Relaxed structures from a DFT study of interstitial C near the interface of SiO2 on the polar faces of 4H-SiC (model 3)

They can include metastable forms and reference structures, such as a clean host or a free molecule. Learned potentials proposed many of the starting structures, and made any amorphous part.

A periodic cell (C183H16O124Si238), relaxed in HSE06:
561
Lattice="10.6704 11.089 0 -11.524 11.089 0 -0.2774 0.1456 26.3739" pbc="T T T"
C 4.119 4.499 0.615
C 3.296 7.49 0.647
C 3.679 15.58 0.624
C 2.849 18.566 0.595
C -0.966 3.02 0.738
C -5.589 9.64 0.691
C 5.516 9.659 0.704
C -3.493 11.876 0.687
C 7.61 11.89 0.677
C -6.495 12.615 0.71
C 4.599 12.617 0.721
C -1.397 14.102 0.742
C -4.392 14.856 0.681
C 6.695 14.855 0.693
C 0.04 0.059 0.753
C 1.958 2.187 0.756
C 1.161 5.227 0.759
C -1.801 5.971 0.793
C -4.789 6.707 0.777
C 6.318 6.719 0.779
C 0.342 8.174 0.804
C -2.582 8.977 0.82
C 8.517 8.983 0.827
C -8.685 10.412 0.835
C 2.412 10.415 0.846
C -0.39 11.143 0.761
C 1.527 13.272 0.764
C 0.723 16.31 0.759
C -2.228 17.058 0.803
C -0.092 19.262 0.801
Si -7.809 13.842 1.246
Si -1.322 1.272 1.284
Si 0.729 3.503 1.347
Si -2.254 4.247 1.324
Si 2.87 5.741 1.29
Si -6.088 7.937 1.314
Si 5.028 7.953 1.335
Si -6.91 10.883 1.287
Si 4.186 10.89 1.302
Si -1.754 12.353 1.287
Si -4.788 13.117 1.318
Si 6.307 13.12 1.324
Si 3.281 13.839 1.257
Si -2.678 15.333 1.329
Si -5.675 16.076 1.31
Si 5.41 16.071 1.318
Si 2.433 16.828 1.281
Si -0.104 6.459 1.375
Si -3.071 7.204 1.354
Si 2.032 8.664 1.396
Si -0.866 9.445 1.416
Si -3.92 10.179 1.375
Si 7.185 10.194 1.377
Si 0.296 14.587 1.351
Si -0.533 17.546 1.379
Si -3.49 18.298 1.363
Si 1.605 19.747 1.376
Si -1.291 20.539 1.416
Si -9.897 11.635 1.627
Si 1.196 11.634 1.635
C 0.748 3.501 3.237
C -2.244 4.239 3.218
C 2.887 5.731 3.194
C -3.082 7.216 3.237
C -6.09 7.94 3.207
C 5.017 7.946 3.22
C -3.93 10.161 3.245
C 7.172 10.167 3.248
C -6.929 10.887 3.201
C 4.168 10.889 3.212
C -1.795 12.365 3.208
C 9.305 12.368 3.205
C -4.797 13.112 3.205
C 6.3 13.111 3.209
C 3.293 13.85 3.179
C -7.801 13.851 3.171
C 0.318 14.588 3.241
C -2.671 15.327 3.222
C -5.665 16.071 3.2
C 5.427 16.069 3.205
C 2.455 16.82 3.189
C -3.505 18.307 3.244
C -0.098 6.46 3.258
C 2.041 8.669 3.277
C -0.92 9.426 3.291
C -0.525 17.55 3.26
C 1.615 19.755 3.263
C -1.344 20.518 3.291
C -9.908 11.633 3.416
C 1.186 11.633 3.424
Si 2.459 4.002 3.835
Si -3.524 5.475 3.84
Si 4.586 6.217 3.841
Si -5.223 11.386 3.849
Si -3.085 13.599 3.841
Si 8.013 13.6 3.839
Si -6.087 14.346 3.822
Si 5.007 14.345 3.827
Si 2.029 15.091 3.837
Si -3.948 16.565 3.842
Si 4.154 17.305 3.839
Si 0.313 1.795 3.909
Si -0.533 4.737 3.863
Si 1.61 6.945 3.878
Si -1.372 7.697 3.883
Si -4.375 8.431 3.852
Si 6.729 8.437 3.86
Si -7.355 9.169 3.865
Si 3.744 9.171 3.874
Si -2.218 10.652 3.877
Si 8.883 10.656 3.878
Si 5.876 11.388 3.854
Si -8.178 12.138 3.888
Si 2.916 12.138 3.896
Si -0.118 12.883 3.914
Si -0.961 15.826 3.866
Si 1.183 18.035 3.876
Si -1.796 18.788 3.886
Si 0.344 20.976 3.948
Si 0.766 9.887 3.954
C 2.463 4 5.735
C -3.52 5.475 5.734
C 4.588 6.217 5.733
C -4.377 8.428 5.744
C 6.724 8.43 5.749
C -5.223 11.383 5.741
C 5.875 11.383 5.744
C -3.087 13.601 5.737
C 8.011 13.601 5.736
C -6.081 14.346 5.72
C 5.015 14.345 5.723
C 2.034 15.09 5.737
C -3.946 16.565 5.736
C 4.159 17.306 5.733
C 0.322 1.788 5.787
C -0.525 4.74 5.754
C 1.612 6.951 5.767
C -1.378 7.695 5.771
C -7.358 9.174 5.758
C 3.74 9.174 5.763
C 0.76 9.901 5.824
C -2.229 10.647 5.767
C 8.871 10.648 5.767
C -8.193 12.134 5.772
C 2.902 12.134 5.778
C -0.107 12.878 5.791
C -0.952 15.83 5.758
C 1.185 18.041 5.766
C -1.802 18.786 5.774
C 0.336 20.99 5.82
Si -4.8 13.111 6.349
Si 6.298 13.111 6.349
Si -5.657 16.072 6.35
Si 5.439 16.073 6.349
Si 0.759 3.514 6.384
Si -2.233 4.243 6.354
Si 2.889 5.721 6.375
Si -0.095 6.465 6.388
Si -3.09 7.2 6.366
Si -6.083 7.936 6.372
Si 5.016 7.936 6.373
Si 2.041 8.669 6.412
Si -0.955 9.415 6.413
Si -3.941 10.148 6.37
Si 7.159 10.149 6.372
Si -6.924 10.893 6.383
Si 4.173 10.894 6.386
Si -9.911 11.642 6.404
Si 1.183 11.643 6.407
Si -1.811 12.373 6.385
Si 9.288 12.374 6.383
Si -7.781 13.862 6.368
Si 3.314 13.863 6.371
Si 0.331 14.604 6.387
Si -2.66 15.332 6.358
Si 2.46 16.811 6.377
Si -0.521 17.555 6.39
Si -3.514 18.289 6.369
Si 1.616 19.758 6.412
Si -1.378 20.505 6.413
C -2.225 4.247 8.233
C -3.083 7.202 8.248
C -4.802 13.106 8.23
C 6.295 13.107 8.229
C -7.789 13.86 8.247
C 3.307 13.862 8.25
C -2.651 15.336 8.238
C -5.66 16.073 8.233
C 5.436 16.074 8.233
C 0.763 3.512 8.27
C 2.885 5.723 8.263
C -0.089 6.474 8.275
C -6.087 7.933 8.259
C 5.012 7.932 8.258
C 2.036 8.674 8.297
C -0.952 9.419 8.301
C -3.94 10.139 8.256
C 7.159 10.139 8.257
C -6.933 10.89 8.263
C 4.164 10.891 8.264
C -9.917 11.642 8.296
C 1.178 11.643 8.298
C -1.807 12.368 8.258
C 9.291 12.368 8.255
C 0.335 14.603 8.274
C 2.456 16.813 8.266
C -0.515 17.564 8.279
C -3.508 18.291 8.25
C 1.61 19.763 8.299
C -1.377 20.508 8.302
Si -3.941 3.752 8.828
Si -4.366 14.84 8.831
Si 2.043 2.282 8.915
Si -0.949 3.002 8.868
Si 4.154 4.487 8.883
Si 1.182 5.238 8.906
Si -1.798 5.978 8.873
Si -4.788 6.711 8.863
Si 6.31 6.711 8.864
Si 3.308 7.437 8.918
Si 0.33 8.195 8.941
Si -2.653 8.914 8.918
Si -5.651 9.656 8.882
Si 5.446 9.656 8.88
Si -8.638 10.401 8.915
Si 2.458 10.401 8.912
Si -0.535 11.146 8.929
Si 10.564 11.146 8.928
Si -3.515 11.869 8.859
Si 7.583 11.87 8.857
Si -6.519 12.624 8.868
Si 4.577 12.625 8.867
Si 1.614 13.372 8.917
Si -1.376 14.091 8.873
Si 3.726 15.578 8.885
Si 0.755 16.328 8.912
Si -2.222 17.067 8.879
Si 2.881 18.527 8.922
Si -0.096 19.285 8.945
Si -3.078 20.003 8.918
C -0.949 2.991 10.744
C -3.937 3.754 10.689
C -4.78 6.715 10.738
C -3.521 11.856 10.729
C 7.576 11.857 10.725
C -6.53 12.622 10.75
C 4.565 12.623 10.747
C -1.375 14.08 10.749
C -4.362 14.842 10.693
C -5.205 17.803 10.738
C -0.114 0.065 10.836
C 4.146 4.487 10.772
C 1.175 5.241 10.801
C -1.781 5.982 10.754
C 3.298 7.431 10.823
C -2.641 8.903 10.829
C -5.654 9.648 10.765
C 5.442 9.648 10.761
C -8.641 10.405 10.808
C 2.453 10.406 10.802
C -0.542 11.154 10.836
C -9.478 13.377 10.82
C 1.618 13.379 10.822
C 3.717 15.579 10.775
C 0.749 16.332 10.809
C -2.204 17.072 10.761
C 2.871 18.522 10.829
C -3.068 19.992 10.828
C 0.336 8.21 10.857
C -0.09 19.3 10.864
Si -2.218 4.246 11.295
Si -5.224 4.986 11.294
Si -4.802 13.109 11.273
Si 6.294 13.11 11.268
Si -2.643 15.335 11.302
Si -5.65 16.074 11.295
Si 0.738 3.516 11.398
Si -0.09 6.477 11.447
Si -3.074 7.157 11.427
Si -6.074 7.917 11.384
Si 5.023 7.917 11.379
Si -3.943 10.137 11.38
Si 7.154 10.137 11.375
Si -6.925 10.891 11.386
Si 4.169 10.89 11.377
Si -9.917 11.648 11.431
Si 1.178 11.649 11.43
Si -1.859 12.382 11.421
Si 9.238 12.382 11.417
Si 0.311 14.606 11.405
Si -3.501 18.246 11.429
Si 2.872 5.7 11.461
Si -9.047 8.697 11.49
Si 2.049 8.697 11.48
Si -0.948 9.438 11.509
Si -7.763 13.867 11.462
Si 3.334 13.87 11.46
Si 2.444 16.792 11.472
Si -0.513 17.569 11.46
Si -1.376 20.528 11.51
C -2.191 4.257 13.114
C -5.242 4.991 13.107
C -4.809 13.088 13.081
C 6.287 13.087 13.075
C -2.616 15.348 13.122
C -5.67 16.08 13.109
C 5.027 7.883 13.249
C 7.138 10.111 13.246
C 0.708 3.522 13.276
C -3.07 7.107 13.35
C -6.069 7.882 13.256
C -3.956 10.111 13.253
C -6.904 10.886 13.269
C 4.185 10.884 13.256
C -9.917 11.682 13.311
C 1.178 11.684 13.311
C -1.915 12.395 13.345
C 9.181 12.396 13.339
C 0.28 14.614 13.284
C 2.863 5.676 13.413
C -0.067 6.489 13.358
C -9.015 8.727 13.425
C 2.08 8.725 13.412
C -7.728 13.874 13.44
C 3.369 13.879 13.434
C 2.436 16.771 13.43
C -0.489 17.584 13.378
C -3.498 18.198 13.352
C -0.94 9.465 13.47
C -1.372 20.556 13.471
Si 5.891 11.422 13.746
Si 0.238 1.799 13.823
Si -2.817 2.659 13.838
Si 4.628 6.143 13.846
Si -4.355 8.352 13.829
Si 6.739 8.354 13.826
Si -5.197 11.425 13.764
Si -0.19 12.891 13.83
Si -3.244 13.749 13.845
Si -0.585 4.763 13.868
Si -3.561 5.266 13.86
Si 3.854 9.162 13.945
Si -8.163 12.116 13.909
Si 2.934 12.122 13.897
Si -5.875 14.394 13.873
Si 5.222 14.393 13.869
Si -1.012 15.857 13.881
Si -3.989 16.357 13.864
Si 4.205 17.229 13.854
Si 2.387 3.917 14.023
Si 1.642 6.994 13.997
Si -1.382 7.685 13.998
Si -7.238 9.164 13.956
Si -2.319 10.665 13.989
Si 8.772 10.669 13.984
Si 1.96 15.008 14.03
Si 1.222 18.092 14.034
Si -1.812 18.778 14.004
Si -10.291 10 14.059
Si 0.811 9.999 14.057
C -3.934 3.732 15.081
C -4.364 14.824 15.086
O 0.091 1.868 15.433
O 6.705 8.255 15.45
O 5.995 11.635 15.36
O -5.065 11.651 15.379
O -0.339 12.964 15.441
O -0.883 4.831 15.498
O 4.834 5.944 15.459
H -1.396 7.648 15.479
O -4.384 8.248 15.453
O -8.103 11.931 15.531
O 3 11.959 15.518
O -1.318 15.933 15.512
O 4.425 17.019 15.464
H -1.833 18.75 15.486
O 1.739 7.172 15.63
O -6.86 9.14 15.585
O 4.226 9.138 15.575
O -2.636 10.68 15.622
O 8.443 10.697 15.616
O 2.043 3.642 15.655
O -10.087 10.254 15.703
O 1.035 10.255 15.7
O 1.618 14.731 15.66
O 1.338 18.293 15.673
H -3.93 3.726 16.165
H -4.361 14.818 16.17
Si -3.983 11.099 16.443
Si 7.086 11.109 16.423
Si 1.009 2.652 16.497
Si -5.537 8.736 16.476
Si 5.549 8.745 16.47
Si 0.581 13.747 16.505
Si -9.133 11.265 16.583
Si 1.987 11.279 16.572
Si -0.592 4.87 17.085
Si 4.697 6.056 17.054
Si -1.014 15.985 17.098
Si 4.285 17.129 17.06
Si 1.836 6.756 17.181
Si 1.433 17.857 17.23
O -4.792 9.943 17.26
O 6.295 9.951 17.255
O -9.822 12.548 17.317
O 1.276 12.546 17.317
O 7.415 12.319 17.418
O -0.008 3.418 17.491
O 0.587 5.849 17.497
O 3.164 5.912 17.482
O -5.87 7.522 17.486
O 5.219 7.534 17.486
O -3.61 12.273 17.468
O -0.429 14.528 17.497
O 0.163 16.965 17.5
O 2.751 16.982 17.485
O -8.399 10.55 17.817
O 2.773 10.581 17.786
O -6.041 15.95 17.776
O 5.077 15.937 17.786
O -1.796 5.449 18
O -2.203 16.599 18.017
O 1.77 7.916 18.301
O 1.386 18.945 18.425
Si 7.143 12.739 18.929
Si -3.93 12.753 18.954
O -4.505 14.261 18.973
O 6.614 14.263 19.034
O -0.709 7.718 19.158
Si -5.811 15.188 19.179
Si 5.298 15.192 19.201
Si -1.541 6.327 19.367
Si -8.551 10.561 19.429
Si 2.571 10.563 19.39
Si -1.927 17.381 19.439
O -1.029 18.748 19.43
Si 0.77 8.303 19.526
O -7.069 14.266 19.608
O 4.037 14.27 19.625
O 1.1 9.902 19.701
O -5.005 11.777 19.685
O 6.053 11.774 19.656
O 8.552 12.571 19.708
Si 0.469 19.318 19.722
O -9.967 9.842 19.832
O -2.545 12.705 19.789
O -2.998 6.734 19.896
O 3.768 9.605 19.933
O -7.301 9.657 19.934
O -3.384 17.808 19.98
O 2.638 12.04 20.064
O -8.504 12.059 20.066
O -5.131 5.233 20.326
O -5.543 16.303 20.314
O -0.738 5.34 20.392
O -1.156 16.285 20.363
O -5.273 7.892 20.481
O 5.811 7.852 20.546
Si -4.358 6.59 20.739
Si -7.699 13.295 20.751
Si 3.417 13.284 20.761
Si -4.775 17.645 20.776
Si -6.352 8.96 21.037
Si 4.734 8.951 21.054
O 0.92 18.732 21.177
Si -5.265 11.704 21.294
Si 5.844 11.707 21.272
Si 8.65 12.716 21.307
C 0.949 7.799 21.384
Si -2.493 12.793 21.395
O -1.574 3.123 21.62
O -5.535 10.176 21.748
O 5.566 10.179 21.723
O -6.524 12.644 21.655
O 4.602 12.653 21.669
O -8.597 14.205 21.736
Si -0.768 4.499 21.776
O 2.493 14.152 21.754
O -2.136 14.293 21.826
Si -1.191 15.594 21.819
O 7.186 12.336 21.924
O -0.123 7.885 21.961
O -7.304 8.147 22.047
O 9.687 11.687 21.982
O -1.416 11.777 22.025
O -3.945 12.342 21.98
O 2.759 5.781 22.093
O 3.759 8.208 22.099
O 2.348 16.797 22.09
O -3.974 6.444 22.304
O -4.417 17.451 22.346
Si 2.031 18.374 22.302
O 0.69 4.214 22.387
O 0.254 15.233 22.411
Si 2.449 7.339 22.455
Si 2.285 4.313 22.605
Si 1.85 15.351 22.618
O -1.883 16.656 22.8
O -1.583 5.333 22.863
O 8.811 9.584 23.279
O -2.376 9.681 23.283
Si -2.905 6.009 23.422
Si 9.512 11.035 23.44
Si -3.291 17.064 23.427
Si -1.601 11.087 23.466
O 1.607 18.672 23.874
O 2.036 7.591 24.026
O -11.216 11.068 24.116
O -0.129 11.054 24.13
O 2.7 4.25 24.187
O -2.379 7.289 24.234
O 2.235 15.286 24.206
O -2.927 18.333 24.334
Si -3.006 8.735 24.427
O 8.577 11.865 24.448
Si -3.449 19.826 24.443
O -3.56 5.075 24.539
O 6.468 8.705 24.527
O -2.492 11.951 24.493
O -3.771 15.956 24.469
O -4.609 8.589 24.565
O -6.263 15.211 24.621
O -7.102 9.069 24.699
O 3.978 9.124 24.744
O -5.113 11.068 24.684
O 5.916 11.181 24.708
O -4.435 13.491 24.687
O 6.84 13.59 24.669
O 4.772 15.07 24.661
O 4.125 6.422 24.806
O 3.66 17.448 24.772
Si 3.914 4.837 25.119
Si -7.906 7.698 25.059
Si 3.456 15.869 25.125
Si 3.221 7.74 25.151
Si -5.687 9.644 25.214
Si 5.393 9.726 25.224
Si -3.935 12.071 25.21
Si 7.171 12.115 25.197
Si -4.784 14.951 25.202
Si 6.284 14.977 25.218
Si -10.698 11.496 25.574
Si 0.395 11.49 25.583
O 1.37 1.976 25.73
O 0.938 13.059 25.738
O -2.523 9.4 25.812
O 8.577 9.398 25.819
O -9.352 10.561 25.801
O 1.743 10.56 25.814
H -1.208 3.187 26.015
H 0.835 5.369 26.035
H -6.764 12.744 25.986
H 4.322 12.746 25.997
H -1.637 14.269 26.019
H 0.393 16.448 26.036
H -2.048 6.141 26.077
H -5.046 6.848 26.057
H 6.057 6.876 26.059
H 0.07 8.333 26.082
H -2.477 17.226 26.088
H -0.373 19.418 26.079
